First-principles data

## Cs4Mn3F12 in P2/m
r2SCAN+U results
remark: the magnetic order is undecided
net magnetic moment μ: 0.16 μB/atom

## CeOsSi2 in Cmcm
GGA-PBE results
net magnetic moment μ: 0.00 μB/atom

## EuKLi2Te4 in I4mm
r2SCAN+rVV10 results
remark: the magnetic order is undecided
net magnetic moment μ: 0.86 μB/atom

## As2BaCuMn in I-4m2
r²SCAN results
net magnetic moment μ: 0.80 μB/atom

## Co3O4 in Cmmm
r2SCAN+U results
net magnetic moment μ: 0.00 μB/atom

## CoO(OH) in Pmn21
r²SCAN results
net magnetic moment μ: 0.00 μB/atom

## F10Fe3Ni2 in C2/m
r2SCAN+U results
net magnetic moment μ: 0.00 μB/atom

## Mn3O10P2 in P-1
r2SCAN+U results
remark: the magnetic order is undecided
net magnetic moment μ: 0.00 μB/atom

## LiZr5Sn3 in P63/mcm
r²SCAN results
net magnetic moment μ: 0.00 μB/atom

## double perovskite La2NiO6Ti
GGA-PBE results
net magnetic moment μ: 0.00 μB/atom

## defect chalcopyrite CdAl2S4 in I-4
HSEsol results
net magnetic moment μ: 0.00 μB/atom

## IrNaTe2 in R-3m
r²SCAN results
net magnetic moment μ: 0.00 μB/atom

## PbPdRb in F-43m
r²SCAN results
net magnetic moment μ: 0.00 μB/atom

## Co2Zr in R-3m
r²SCAN results
net magnetic moment μ: 0.74 μB/atom

## La2O(CN2)2 in Pm
r2SCAN+rVV10 results
net magnetic moment μ: 0.00 μB/atom

## yavapaiite-type BaGeO8P2 in C2/m
GGA-PBE results
net magnetic moment μ: 0.00 μB/atom